First-principles data

Compound, Symmetry, System, Theory, Remark, "Shortest Cl–Zr separation, defect charge -5 [Å]"
ZrO2, Pca21, interstitial Cl, HSE06, this charge state isn't settled, 2.45